## AgCa2Cl2O2 [I4/mmm]
r²SCAN+rVV10 results
magnetic moment per atom: 0.00 μB/atom

## Pd2SrZn3 [P6/mmm]
MS2 results
magnetic moment per atom: 0.00 μB/atom

## Nb3Co4B7 [Cmcm]
r²SCAN results
remark: the magnetic order is undecided
magnetic moment per atom: 0.09 μB/atom

## Hf4In5Ir2 [Pbam]
r²SCAN results
magnetic moment per atom: 0.00 μB/atom

## ZrIrSn [P-62m]
GGA-PBEsol results
magnetic moment per atom: 0.00 μB/atom

## Ga2AlAs3 [I-4m2]
r²SCAN+rVV10 results
magnetic moment per atom: 0.00 μB/atom

## Na2O6Si2Zn [Fdd2]
r²SCAN results
magnetic moment per atom: 0.00 μB/atom

## IrSr [Cmcm]
r²SCAN+rVV10 results
magnetic moment per atom: 0.00 μB/atom

## Al2O7Rb2Sb2 [P-3m1]
r²SCAN+rVV10 results
magnetic moment per atom: 0.00 μB/atom

## CdNa2S4Sn [I-4]
r²SCAN+rVV10 results
magnetic moment per atom: 0.00 μB/atom

## Ta2Si (ditantalum silicide) [Pnma]
r²SCAN results
magnetic moment per atom: 0.00 μB/atom

## ordered GaSb0.5P0.5 [I-42d]
HSE results
magnetic moment per atom: 0.00 μB/atom

## C3Zr4 [C2/m]
GGA-PBEsol results
magnetic moment per atom: 0.00 μB/atom

## Cs24InO48Pr8Sb15 [P3m1]
r²SCAN results
remark: 4f moments left out
magnetic moment per atom: 0.00 μB/atom

## In2LaNi2 [C2/m]
r²SCAN+rVV10 results
magnetic moment per atom: 0.00 μB/atom

## Pd2Y5 [C2/c]
r²SCAN results
remark: the magnetic order is undecided
magnetic moment per atom: 0.05 μB/atom

## Cu2InY2 [P4/mbm]
r²SCAN results
magnetic moment per atom: 0.00 μB/atom

## AgInTe4Zn2 [I-42m]
HSE results
magnetic moment per atom: 0.00 μB/atom

## Sc3S2 [R-3m]
GGA-PBEsol results
magnetic moment per atom: 0.00 μB/atom

## SiTe (silicon monotelluride) [R3m]
vdW-DF3-opt2 results
magnetic moment per atom: 0.00 μB/atom

## Ag16Cd7Ge8PdSe24Te8 [Cm]
r²SCAN+rVV10 results
magnetic moment per atom: 0.00 μB/atom

## 312 MAX phase C2GeTi3
r²SCAN results
magnetic moment per atom: 0.00 μB/atom

## GaCrSe3 [Pnma]
r²SCAN results
magnetic moment per atom: 0.00 μB/atom

## BCuSSe [Cc]
HSE results
magnetic moment per atom: 0.00 μB/atom

## BaPd2Zn3 [Cmcm]
r²SCAN+rVV10 results
magnetic moment per atom: 0.00 μB/atom

## N5Sc4Ta [C2/m]
r²SCAN+rVV10 results
magnetic moment per atom: 0.00 μB/atom

## BaLaIr4Ge4 [P4/mmm]
r²SCAN results
magnetic moment per atom: 0.00 μB/atom

## F44IrPa3Sr8 [P1]
r²SCAN results
remark: the magnetic order is undecided
magnetic moment per atom: 0.04 μB/atom

## CaSn4Te5 [I4/mmm]
r²SCAN+rVV10 results
magnetic moment per atom: 0.00 μB/atom

## Sc [Fm-3m]
r²SCAN results
magnetic moment per atom: 0.92 μB/atom

## Al2InN3 [Cmc21]
HSE results
magnetic moment per atom: 0.00 μB/atom

## BaLaMgRuO6 [I-4]
r²SCAN results
magnetic moment per atom: 0.00 μB/atom